Mg6IrAg2 (#164), on the lattice of Mg6IrRh2
functional: LAK
density of electronic states g(E) within roughly 0.2 eV on either side of the Fermi level: 0.331 states/eV per atom

Y3NiCu2Al3 (P-62m)
functional: PBEsol
density of electronic states g(E) within roughly 0.2 eV on either side of the Fermi level: 0.780 states/eV per atom